First-principles data

At the r²SCAN level, Y6Mg23Zn (Fm-3m) shows a reflection dip wavelength λ_dip of 690 nm and a reflectance at the dip of 64 %.